DFT results

Q: What does r2SCAN+rVV10 give for the 121Sb Mössbauer resonance in calcium scandium antimonide (Ca<sub>2</sub>Sc<sub>3</sub>Sb<sub>4</sub>) (No. 14)?
A: The mean isomer shift against InSb is 1.33 mm/s.

Q: What does r²SCAN give for lanthanum nickel gallium germanide (La<sub>4</sub>Ni<sub>2</sub>GaGe<sub>4</sub>) (No. 12)?
A: The interband ε2 (3 eV) is 14 and the interband ε2 (5 eV) is 8.8.

Q: What does r²SCAN give for silver tantalum vanadium sulfide (Ag<sub>2</sub>TaV<sub>2</sub>S<sub>6</sub>) (No. 2)?
A: The electron mass (at 26° from [1−10]) is 2.4 m_e, the electron mass (at 14° from b) is 4.2 m_e and the electron mass (at 16° from the normal to the ab plane) is 7.4 m_e.

Q: What does r²SCAN give for Ca2Ag6Al3 (R-3c)?
A: The interband ε2 (3 eV) is 9.8 and the interband ε2 (5 eV) is 4.6.

Task: estimate the r2SCAN+rVV10 result for C24H24MnN6O4 (P-1).
Answer: elastic constant (C45) -2.3 GPa, elastic constant (C46) -1.8 GPa and elastic constant (C56) -1.7 GPa

Task: estimate the r²SCAN result for Sc8Ni2Au (C2/m).
Answer: formation energy -0.3 eV/atom

Q: What does r²SCAN give for TaRhIrPt (Pmmm)?
A: The permittivity at 633 nm (ε1) is 28 and the permittivity at 633 nm (ε2) is 28.

Task: estimate the r2SCAN+rVV10 result for Tl<sub>2</sub>ZrBr<sub>2</sub>Cl<sub>4</sub> (No. 12).
Answer: nearest neighbours (Zr–Cl) 2.46 Å, nearest neighbours (Zr–Br) 2.64 Å and nearest neighbours (Tl–Cl) 3.34 Å

Q: What does r²SCAN give for the Ca-Rh-Ag compound Ca<sub>8</sub>RhAg<sub>2</sub> (No. 12)?
A: The volume is 34 Å³/atom.

Q: What does r²SCAN give for Ti6MnIr5 (Cmmm)?
A: The electrons per atom (filled shells, Ti 3d) is 2.8, the band centre from the Fermi level (filled shells, Ti 3d) is -3.00 eV, the electrons per atom (filled shells, Mn 3d) is 6.0, the band centre from the Fermi level (filled shells, Mn 3d) is -1.77 eV, the electrons per atom (filled shells, Ir 5d) is 8.0 and the band centre from the Fermi level (filled shells, Ir 5d) is -3.95 eV.

Q: What does r2SCAN+rVV10 give for Ba2Ag4SnBi3 (P-4m2)?
A: The mean Bader charge (Ba) is 1.31 e, the mean Bader charge (Ag) is -0.31 e, the mean Bader charge (Sn) is -0.09 e and the mean Bader charge (Bi) is -0.43 e.

Q: What does r²SCAN give for cesium rhodium hydride (Cs<sub>3</sub>Rh<sub>2</sub>H<sub>9</sub>) (No. 194)?
A: The distance to the next valence band is 0.00 eV.

Task: estimate the r²SCAN result for the La-Au-Ga compound LaAuGa<sub>2</sub> (No. 63).
Answer: interband ε2 (3 eV) 15 and interband ε2 (5 eV) 7.2

Task: estimate the r2SCAN+U result for Mn3FeCr8O16 (Cm).
Answer: electrons per atom (filled shells, O 2p) 5.1 and band centre from the valence band top (filled shells, O 2p) -4.50 eV

Q: What does r²SCAN give for Y6PN2S3 (C2/m)?
A: The bulk modulus is 109 GPa.

Task: estimate the r²SCAN result for Zr<sub>4</sub>Ga<sub>2</sub>CN (No. 164) (remark: metallic, and in good metals electrons carry most of the heat).
Answer: electronic thermal conductivity by Wiedemann Franz at 300 K 22 W/(m K), bulk over shear modulus 1.50, longitudinal sound speed 6.41 km/s, transverse sound speed 3.81 km/s, mean sound speed 4.21 km/s, Debye temperature 492 K and minimum lattice thermal conductivity 1.2 W/(m K)

Q: What does r2SCAN+rVV10 give for KCeI4 (C2/m)?
A: The volume is 46 Å³/atom.

Task: estimate the r²SCAN result for MgMnRu2C (P4/mmm) (remark: metallic, and in good metals electrons carry most of the heat).
Answer: bulk over shear modulus 1.80, longitudinal sound speed 6.55 km/s, transverse sound speed 3.70 km/s, mean sound speed 4.11 km/s, Debye temperature 521 K and minimum lattice thermal conductivity 1.4 W/(m K)

Task: estimate the r²SCAN result for Zr2AlSi2 (C2/c).
Answer: volume 17 Å³/atom

Q: What does r2SCAN+rVV10 give for francium europium silver bromide (Fr<sub>2</sub>EuAgBr<sub>6</sub>) (No. 225)?
A: The unscreened plasma energy of free electrons is 0.99 eV, the lowest plasmon is 0.96 eV, the width of clear window above plasmon is 0.00 eV, the sunlight absorbed by an opaque piece is 90 %, the daylight through a 10 nm film is 97 % and the mean interband ε2 from 800 to 2500 nm is 2.0.

Task: estimate the r²SCAN result for the V-Mo-Rh compound VMo<sub>2</sub>Rh<sub>9</sub> (No. 123).
Answer: absorption of a small sphere in water (400 to 700 nm) 5.8 μm²/μm³ and absorption of a small sphere in water (700 to 1350 nm) 2.0 μm²/μm³

Q: What does r²SCAN give for palladium bismuth selenide (Pd<sub>3</sub>Bi<sub>2</sub>Se) (No. 15)?
A: The states at Fermi level with spin-orbit coupling is 0.36 per eV per atom.

Task: estimate the r²SCAN result for Pd3PtSn (Pnma).
Answer: interband ε2 (0.5 eV) 89, interband ε2 (0.75 eV) 83, interband ε2 (1 eV) 50, interband ε2 (1.25 eV) 36, interband ε2 (1.5 eV) 34 and interband ε2 (2 eV) 23

Task: estimate the r²SCAN result for TiMnCo2 (P4/mmm).
Answer: formation energy -0.4 eV/atom

Task: estimate the r2SCAN+rVV10 result for gadolinium gold tin telluride (GdAuSnTe<sub>3</sub>) (No. 63).
Answer: mean Bader charge (Gd) 1.71 e, mean Bader charge (Au) -0.49 e, mean Bader charge (Sn) 0.80 e and mean Bader charge (Te) -0.67 e

Q: What does r2SCAN+rVV10 give for La<sub>4</sub>IrPTe<sub>2</sub> (No. 10)?
A: The resistivity times mean free path along worst axis is 49.7 ×10⁻¹⁶ Ω m².

Q: What does r2SCAN+U give for manganese oxide (Mn<sub>4</sub>O<sub>7</sub>) (No. 2)?
A: The electrons per atom (filled shells, Mn 3d) is 4.8, the band centre from the valence band top (filled shells, Mn 3d) is -4.78 eV, the electrons per atom (filled shells, O 2p) is 5.0 and the band centre from the valence band top (filled shells, O 2p) is -4.30 eV.

Task: estimate the r²SCAN result for MnTi2S4 (C2/m).
Answer: site moments (Mn) 4.10 μB and site moments (Ti) -0.57 μB

Task: estimate the r2SCAN+U result for vanadium fluoride (V<sub>2</sub>F<sub>7</sub>) (No. 4).
Answer: nearest neighbours (V–F) 1.71 Å

Q: What does r²SCAN give for LaMgMnSi2 (I-4m2)?
A: The quadrupole coupling size (Mg) is 0.882 MHz, the highest NQR line (Mg) is 0.264 MHz, the field gradient Vzz (Mn) is -1.91 ×10²¹ V/m², the field gradient's asymmetry (Mn) is 0.00, the quadrupole coupling size (Mn) is 15.2 MHz and the highest NQR line (Mn) is 4.56 MHz.

Q: What does r2SCAN+rVV10 give for cesium lithium cerium chloride (CsLiCeCl<sub>6</sub>) (No. 163)?
A: The formation energy is -2.3 eV/atom.

Q: What does r2SCAN+SOC give for rubidium uranium tin oxide (Rb<sub>4</sub>U<sub>3</sub>SnO<sub>12</sub>) (No. 229)?
A: The valence spin splitting is 0.00 meV, the valence spin splitting coefficient α is 0.00 eV Å, the conduction spin splitting is 0.00 meV and the conduction spin splitting coefficient α is 0.00 eV Å.